First-principles data

aqueous cleavage of the Al-O bond of Al(OH)2(H2O)-OSi(OH)3 (a cluster model of a silicate of Al) by water, microsolvated by 3 additional waters, hydrolysis in pure water
functional: ωB97M-V/C-PCM//B3LYP-D4
remark: this method missed its lab check; the metal has fewer neighbors than in many solids, so may react far more easily than its film; the metal may hold too few waters; ωB97M-V's barriers on metals are below measured ones; forms with a further bridge, which can be much lower, were left out
overall free-energy barrier ΔG‡ (25 °C, largest climb from the reactants or any earlier minimum): 40.8 kJ/mol
log₁₀(k<sub>TST</sub>/s⁻¹) per bond (pure H₂O, 25 °C): 5.6

breaking of the Si–Cl bond in SiCl(OH)<sub>2</sub>-Cl by aqueous OH⁻, extra explicit waters: 3, etchant: 1 M, mechanism: associative, path: alternative to the lowest found
functional: PBE0-D3(BJ)/SMD//B3LYP-D4
remark: this method missed its lab check
overall free-energy barrier ΔG‡ (25 °C, largest climb from the reactants or any earlier minimum): 57.8 kJ/mol

the aqueous cleavage of the Si-O bond of Si(OH)2F-OSiH3 (a cluster model of SiO2) by HF, no further explicit waters, etchant at 1 mol/L, associative path
functional: PBE0-D3(BJ)/SMD//B3LYP-D4
remark: this method missed its lab check
overall free-energy barrier ΔG‡ (25 °C, largest climb from the reactants or any earlier minimum): 92.6 kJ/mol
log10 of the Eyring rate constant per bond (s⁻¹) at 25 °C and 1 M etchant: -3.4

breaking of the Si–N bond by aqueous H<sub>3</sub>PO<sub>4</sub> in a Si(OSiH<sub>3</sub>)(NH<sub>2</sub>)<sub>2</sub>-NHSiH<sub>3</sub> cluster representing silicon oxynitride, microsolvated by 3 extra waters, 1 mol/L etchant, associative route
functional: ωB97M-V/C-PCM//B3LYP-D4
remark: this method missed its lab check; probably overstates the barrier, as another protonated group would leave first; ωB97M-V's Si-N barriers are far below those from measured etch rates
overall free-energy barrier ΔG‡ (25 °C, largest climb from the reactants or any earlier minimum): 54.9 kJ/mol
log10 of the Eyring rate constant per bond (s⁻¹) at 25 °C and 1 M etchant: 3.2

Si(OSiH<sub>3</sub>)<sub>2</sub>(OH)-NHSiH<sub>3</sub> + F⁻ reaction in water (Si–N cleavage, silicon oxynitride cluster model), microsolvated by 3 extra waters, 1 mol/L etchant, associative route
functional: ωB97M-V/C-PCM//B3LYP-D4
remark: this method missed its lab check; ωB97M-V's Si-N barriers are far below those from measured etch rates
overall free-energy barrier ΔG‡ (25 °C, largest climb from the reactants or any earlier minimum): 61.3 kJ/mol
log10 of the Eyring rate constant per bond (s⁻¹) at 25 °C and 1 M etchant: 2.1

attack of HF<sub>2</sub>⁻ in water that splits the Si–O bond of the anionic borosilicate glass model cluster [Si(OH)<sub>3</sub>–OB(OH)<sub>3</sub>]⁻, extra explicit waters: 3, etchant: 1 M, mechanism: associative, path: alternative to the lowest found
functional: LC-ωPBE-D3(BJ)/SMD//B3LYP-D4
remark: this method missed its lab check; continuum solvation is poor at so high a charge
overall free-energy barrier ΔG‡ (25 °C, largest climb from the reactants or any earlier minimum): 65.2 kJ/mol

the aqueous cleavage of the Si-F bond of Si(SiH3)3-F (a cluster model of silicon after a halogen's etch) by OH⁻, 2 further explicit waters, etchant at 1 mol/L, associative path
functional: r2SCAN-D4/SMD//B3LYP-D4
remark: this method missed its lab check; rough, as its top isn't a saddle
overall free-energy barrier ΔG‡ (25 °C, largest climb from the reactants or any earlier minimum): 33.0 kJ/mol
log10 of the Eyring rate constant per bond (s⁻¹) at 25 °C and 1 M etchant: 7.0

aqueous-phase peracetic acid oxidation of the Si-Ge bond in a SiH(GeH<sub>3</sub>)<sub>2</sub>-GeH<sub>3</sub> cluster representing SiGe, 1 M etchant, +3 explicit H2O, multi-step oxidation
functional: ωB97M-V/C-PCM//B3LYP-D4
remark: this method missed its lab check; ωB97M-V's barriers for Ge and SiGe are far above those from measured etch rates
overall free-energy barrier ΔG‡ (25 °C, largest climb from the reactants or any earlier minimum): 131.5 kJ/mol
log10 of the Eyring rate constant per bond (s⁻¹) at 25 °C and 1 M etchant: -10.2

HF-induced splitting of Sc(OH)<sub>2</sub>(H<sub>2</sub>O)-OSc(OH)<sub>2</sub>(H<sub>2</sub>O) (Sc<sub>2</sub>O<sub>3</sub> model cluster) at its Sc–O bond under aqueous conditions, explicit solvation by 3 further H2O, 1 mol dm⁻³ etchant, mechanism in which the metal first coordinates the new ligand
functional: ωB97M-V/C-PCM//B3LYP-D4
remark: this method missed its lab check; the metal has fewer neighbors than in many solids, so may react far more easily than its film; the metal may hold too few waters; ωB97M-V's barriers on metals are below measured ones; forms with a further bridge, which can be much lower, were left out
overall free-energy barrier ΔG‡ (25 °C, largest climb from the reactants or any earlier minimum): 65.1 kJ/mol
log10 of the Eyring rate constant per bond (s⁻¹) at 25 °C and 1 M etchant: 1.4

the aqueous cleavage of the Si-Br bond of SiH3-Br by water, 3 further explicit waters, in pure water, associative path
functional: LC-ωPBE-D3(BJ)/SMD//B3LYP-D4
remark: this method missed its lab check; rough, as its top isn't a saddle
overall free-energy barrier ΔG‡ (25 °C, largest climb from the reactants or any earlier minimum): 20.0 kJ/mol
log₁₀(k<sub>TST</sub>/s⁻¹) per bond (pure H₂O, 25 °C): 9.3

the aqueous cleavage of the Si-O bond of SiH3-OH by HF2⁻, 3 further explicit waters, etchant at 1 mol/L, associative path
functional: r2SCAN-D4/SMD//B3LYP-D4
remark: this method missed its lab check
overall free-energy barrier ΔG‡ (25 °C, largest climb from the reactants or any earlier minimum): 46.6 kJ/mol
log10 of the Eyring rate constant per bond (s⁻¹) at 25 °C and 1 M etchant: 4.6

SiGe oxide etching by H<sub>2</sub>PO<sub>4</sub>⁻(aq) (cluster Ge(OH)<sub>3</sub>-OSiH<sub>3</sub>, Ge-O bond broken), extra explicit waters: 3, etchant: 1 M, mechanism: associative, path: alternative to the lowest found
functional: LC-ωPBE-D3(BJ)/SMD//B3LYP-D4
remark: this method missed its lab check
overall free-energy barrier ΔG‡ (25 °C, largest climb from the reactants or any earlier minimum): 37.9 kJ/mol

aqueous-phase scission of the silicon–oxygen bond in Si(OH)<sub>3</sub>-OSi(OH)<sub>3</sub> (a molecular model for SiO<sub>2</sub>) by H<sub>2</sub>O<sub>2</sub> (whose oxygen–oxygen bond stays intact), microsolvated by 3 extra waters, 1 mol/L etchant, associative route
functional: r2SCAN-D4/SMD//B3LYP-D4
remark: this method missed its lab check
overall free-energy barrier ΔG‡ (25 °C, largest climb from the reactants or any earlier minimum): 68.7 kJ/mol
log10 of the Eyring rate constant per bond (s⁻¹) at 25 °C and 1 M etchant: 0.8

F⁻-induced Si–N bond scission in Si(NH<sub>2</sub>)<sub>2</sub>F-NHSiH<sub>3</sub> (a cluster representing silicon nitride) in water, microsolvated by 2 extra waters, 1 mol/L etchant, associative route
functional: ωB97M-V/C-PCM//B3LYP-D4
remark: this method missed its lab check; ωB97M-V's Si-N barriers are far below those from measured etch rates
activation free energy at 25 °C (largest rise from the reactants or any earlier minimum, on or off the pathway): 67.4 kJ/mol
log10 of the Eyring rate constant per bond (s⁻¹) at 25 °C and 1 M etchant: 1.0

F⁻-mediated splitting of Ge(OH)F<sub>2</sub>-OGe(OH)<sub>3</sub> (GeO<sub>2</sub> model cluster) at its Ge–O bond under aqueous conditions, microsolvated by 3 extra waters, 1 mol/L etchant, associative route
functional: r2SCAN-D4/SMD//B3LYP-D4
remark: this method missed its lab check
overall free-energy barrier ΔG‡ (25 °C, largest climb from the reactants or any earlier minimum): 19.7 kJ/mol
log10 of the Eyring rate constant per bond (s⁻¹) at 25 °C and 1 M etchant: 9.3

HF-induced splitting of Sn(OH)<sub>3</sub>-OSn(OH)<sub>3</sub> (SnO<sub>2</sub> model cluster) at its Sn–O bond under aqueous conditions, 1 further explicit water, etchant at 1 mol/L, a path on which the metal first binds the new group
functional: LC-ωPBE-D3(BJ)/SMD//B3LYP-D4
remark: this method missed its lab check; the metal has fewer neighbors than in many solids, so may react far more easily than its film; the metal may hold too few waters; ωB97M-V's barriers on metals are below measured ones; forms with a further bridge, which can be much lower, were left out
overall free-energy barrier ΔG‡ (25 °C, largest climb from the reactants or any earlier minimum): 54.4 kJ/mol
log10 of the Eyring rate constant per bond (s⁻¹) at 25 °C and 1 M etchant: 3.3

the aqueous cleavage of the Ti-N bond of Ti(OOH)(OH)2-NHTi(OH)3 (a cluster model of titanium nitride in peroxide) by HCl, 3 further explicit waters, etchant at 1 mol/L, its parts already together, a path on which the metal first binds the new group
functional: ωB97M-V/SMD//B3LYP-D4
remark: this method missed its lab check; the metal has fewer neighbors than in many solids, so may react far more easily than its film; the metal may hold too few waters; ωB97M-V's barriers on metals are below measured ones; forms with a further bridge, which can be much lower, were left out
overall free-energy barrier ΔG‡ (25 °C, largest climb from the reactants or any earlier minimum): 37.9 kJ/mol
log10(k<sub>Eyring</sub>/s⁻¹) per bond at 25 °C with 1 mol/L pre-associated etchant: 6.2

the aqueous cleavage of the B-O bond of [B(OH)F2-OSiH3]⁻ (a cluster model of borosilicate glass) by OH⁻, 3 further explicit waters, etchant at 1 mol/L, dissociative path
functional: PBE0-D3(BJ)/SMD//B3LYP-D4
remark: this method missed its lab check; continuum solvation is poor at so high a charge
overall free-energy barrier ΔG‡ (25 °C, largest climb from the reactants or any earlier minimum): 90.5 kJ/mol
log10 of the Eyring rate constant per bond (s⁻¹) at 25 °C and 1 M etchant: -3.1

the aqueous cleavage of the Si-O bond of Si(NH2)3-OSiH3 (a cluster model of silicon oxynitride) by OH⁻, 3 further explicit waters, etchant at 1 mol/L, associative path
functional: LC-ωPBE-D3(BJ)/SMD//B3LYP-D4
remark: this method missed its lab check
overall free-energy barrier ΔG‡ (25 °C, largest climb from the reactants or any earlier minimum): 72.1 kJ/mol
log10 of the Eyring rate constant per bond (s⁻¹) at 25 °C and 1 M etchant: 0.2

the aqueous cleavage of the Si-O bond of Si(OH)3-OH by H2PO4⁻, 3 further explicit waters, etchant at 1 mol/L, associative path
functional: r2SCAN-D4/SMD//B3LYP-D4
remark: this method missed its lab check
overall free-energy barrier ΔG‡ (25 °C, largest climb from the reactants or any earlier minimum): 50.2 kJ/mol
log10 of the Eyring rate constant per bond (s⁻¹) at 25 °C and 1 M etchant: 4.0

aqueous-phase hydrolysis by H2O of the Si–N bond of the SiO_xN_y model cluster Si(OSiH<sub>3</sub>)<sub>2</sub>(OH)-NHSiH<sub>3</sub>, 3 additional explicit water molecules, pure water, associative pathway, not the lowest one found
functional: r2SCAN-D4/SMD//B3LYP-D4
remark: this method missed its lab check; ωB97M-V's Si-N barriers are far below those from measured etch rates
overall free-energy barrier ΔG‡ (25 °C, largest climb from the reactants or any earlier minimum): 67.8 kJ/mol

aqueous reaction Si(NH<sub>2</sub>)F<sub>2</sub>-NH<sub>2</sub> + HF<sub>2</sub>⁻ (Si–N scission, SiN_x cluster model), microsolvated by 3 extra waters, 1 mol/L etchant, associative route
functional: DLPNO-CCSD(T)/CBS//B3LYP-D4 plus ωB97M-V/SMD solvation
remark: this method missed its lab check; ωB97M-V's Si-N barriers are far below those from measured etch rates
overall free-energy barrier ΔG‡ (25 °C, largest climb from the reactants or any earlier minimum): 42.6 kJ/mol
log10 of the Eyring rate constant per bond (s⁻¹) at 25 °C and 1 M etchant: 5.3

the aqueous cleavage of the Si-O bond of SiF3-OSiH3 (a cluster model of SiO2) by HCl, 3 further explicit waters, etchant at 1 mol/L, its parts already together, associative path
functional: DLPNO-CCSD(T)/CBS//B3LYP-D4 plus ωB97M-V/SMD solvation
remark: this method missed its lab check
overall free-energy barrier ΔG‡ (25 °C, largest climb from the reactants or any earlier minimum): 84.6 kJ/mol
log10(k<sub>Eyring</sub>/s⁻¹) per bond at 25 °C with 1 mol/L pre-associated etchant: -2.0

aq. HO<sub>2</sub>⁻ oxidation of Si(OH)<sub>3</sub>-SnH<sub>3</sub> (Si-Sn bond, cluster model for SiGeSn), 1 M etchant, +3 explicit H2O, multi-step oxidation
functional: ωB97M-V/SMD//B3LYP-D4
remark: this method missed its lab check
overall free-energy barrier ΔG‡ (25 °C, largest climb from the reactants or any earlier minimum): 36.9 kJ/mol
log10 of the Eyring rate constant per bond (s⁻¹) at 25 °C and 1 M etchant: 6.3
log10 of the bimolecular Eyring rate constant per bond (L mol⁻¹ s⁻¹, 25 °C, dilute limit): 10.0